Computed values

Compound  Space group  Case  Theory  Remark  Result
aluminum nitride (AlN)  P6₃mc  TSD with Burgers vector 1c, Burgers vector [0001], line along [0001], lowest core structure found, dipole array with cores 19 Å apart  dielectric-dependent r2SCAN hybrid on r2SCAN geometries  the same calculation in HSE06 missed its lab check  highest occupied electronic state referenced to the bulk valence band edge (bulk Eg = 6.64 eV) 0.98 eV; lowest unoccupied level relative to the bulk VBM (bulk band gap 6.64 eV) 5.44 eV
GaN  P63mc  threading screw (c-type) dislocation, Burgers vector [0001], line along [0001], lowest core structure found, dipole array with cores 18 Å apart  DFT (r2SCAN)  the same calculation in HSE06 missed its lab check  highest occupied electronic state referenced to the bulk valence band edge (bulk Eg = 2.37 eV) 1.02 eV; lowest unoccupied level relative to the bulk VBM (bulk band gap 2.37 eV) 2.25 eV
C  Fd-3m  undissociated 60° dislocation, Burgers vector 1/2⟨110⟩, line along ⟨110⟩, glide plane (111), core structure: glide set, with a 5/7 ring and its core atoms paired along the line, dipole array with cores 12 Å apart  HSE06 on r2SCAN geometries  this method missed its lab check  highest occupied electronic state referenced to the bulk valence band edge (bulk Eg = 5.29 eV) 0.05 eV; lowest unoccupied level relative to the bulk VBM (bulk band gap 5.29 eV) 4.30 eV
zinc selenide (ZnSe)  F-43m  screw-oriented perfect dislocation, Burgers vector 1/2⟨110⟩, line along ⟨110⟩, lowest core structure found, dipole array with cores 20 Å apart  HSE06 on r2SCAN geometries  this method missed its lab check  highest occupied electronic state referenced to the bulk valence band edge (bulk Eg = 2.42 eV) 0.13 eV; lowest unoccupied level relative to the bulk VBM (bulk band gap 2.42 eV) 2.31 eV
SiC  F-43m  Shockley partial of 30° character, Burgers vector 1/6⟨112⟩, line along ⟨110⟩, glide plane (111), core structure: glide set, with its core atoms paired along the line, dipole array with cores 15 Å apart  DFT (r2SCAN)  the same calculation in HSE06 missed its lab check  highest occupied electronic state of the two cores, referenced to the bulk valence band edge (bulk Eg = 1.72 eV) 0.49 eV; lowest unoccupied state above the bulk valence band maximum, over both dislocation cores, for a bulk band gap of 1.72 eV 1.85 eV
aluminum antimonide (AlSb)  F-43m  screw-oriented perfect dislocation, Burgers vector 1/2⟨110⟩, line along ⟨110⟩, core structure: shuffle set, in the middle of a six-membered ring, dipole array with cores 21 Å apart  DFT (r2SCAN)  the same calculation in HSE06 missed its lab check  highest occupied electronic state referenced to the bulk valence band edge (bulk Eg = 1.52 eV) 0.22 eV; lowest unoccupied level relative to the bulk VBM (bulk band gap 1.52 eV) 1.06 eV
Ge  Fd-3m  Lomer edge dislocation, Burgers vector 1/2⟨110⟩, line along ⟨110⟩, glide plane (001), core structure: 5/7 ring, dipole array with cores 20 Å apart  dielectric-dependent r2SCAN hybrid on r2SCAN geometries  the same calculation in HSE06 missed its lab check; the cell has little or no gap, so it may not be converged; an electronic state is unsure; the crystal between the cell's cores is strongly sheared  highest occupied electronic state referenced to the bulk valence band edge (bulk Eg = 0.59 eV) 0.03 eV; lowest unoccupied level relative to the bulk VBM (bulk band gap 0.59 eV) 0.17 eV
GaAs  F-43m  Frank partial of interstitial type, Burgers vector 1/3⟨111⟩, line along ⟨110⟩, fault plane (111), core structure: 5/7 ring, with every atom fourfold, dipole array with cores 20 Å apart  HSE06 on r2SCAN geometries  this method missed its lab check; the cell has little or no gap, so it may not be converged; bands overlap or are partly filled  highest occupied electronic state of the two cores, referenced to the bulk valence band edge (bulk Eg = 1.36 eV) 0.67 eV; lowest unoccupied state above the bulk valence band maximum, over both dislocation cores, for a bulk band gap of 1.36 eV 0.67 eV